Simulation summary

PBE+D3 gives rock-salt LaP (Fm-3m) (remark: doubtful) a density of states N(E) averaged over approximately EF ± 0.2 eV of 0.111 states/eV per atom.